DFT results

Ag2 Bi2 Cs3 Rb1 in Pm, No. 6 by LC-ωPBE -> calculated band gap 5.28 eV
double perovskite Sr2AlNbO6, +1.6% uniaxial deformation along [110] by hybrid DFT (HSE06) -> calculated band gap 4.44 eV